At the DFT-LDA level, rocksalt uranium arsenide shows a magnetization M of 0.91 μB per atom.
According to r²SCAN, Hf4FeZn3 (P4/mmm) (spins ferromagnetic) has a magnetization M of 0.06 μB per atom.
According to r²SCAN, Mn₂HfMoO₈ (No. 65) has a magnetization M of 0.67 μB per atom.
According to GGA-PBEsol, Cs₂FeBrF₆ (No. 139) (uniaxial strain ε = +2.4% along [110]) has a magnetization M of 0.50 μB per atom.
According to GGA-PBEsol, FrCrSe₂ (No. 166) has a magnetization M of 0.75 μB per atom.
According to HSE06+D3(BJ), V₂Sn₃S₆Se₄ (No. 156) has a magnetization M of 0.14 μB per atom.
According to DFT-LDA, FePd3Ni4 (I4/mmm) has a magnetization M of 0.78 μB per atom.
According to PBEsol+U, Ag₂AlFeCl₆I₂ (No. 1) (moments aligned ferromagnetically) has a magnetization M of 0.42 μB per atom.
According to HSE, Mn₃Si (trimanganese silicide) (No. 223) has a magnetization M of 3.00 μB per atom.
At the DD-r2SCANH level, GdAgOS (No. 129) (with the lattice vectors of GdAgOSe) shows a magnetization M of 1.75 μB per atom.
At the r²SCAN level, Co₃Pt (No. 139) (uniaxial strain ε = -1.5% along [001]) shows a magnetization M of 1.52 μB per atom.
According to BLYP, RuCo₃CuAl₃ (No. 99) has a magnetization M of 0.40 μB per atom.
At the PBEsol+U level, Li₂BaCrO₄ (No. 121) (two-up, two-down spin sequence) shows a magnetization M of 0.00 μB per atom.
According to GGA-PBEsol, Co₅CuTi₆ (No. 65) has a magnetization M of 0.24 μB per atom.
According to GGA-PBEsol, Ta₄RhFe₃ (No. 123) (applied [100]–[001] shear of +1.5%) has a magnetization M of 0.43 μB per atom.
At the N12 level, ZrMn2Zn3 (P4/mmm) shows a magnetization M of 0.00 μB per atom.